Computed values

Crystal & Case & Method & Remark & Energy change on moving the solute from its most stable bulk Cu site to the most stable segregation site (negative if bound) [eV] \\
\hline
O at the Σ11 (332)[1-10] symmetric tilt grain boundary in fcc Cu & 0.83 solute atoms per nm² & r²SCAN & this method missed its lab check & -1.00 \\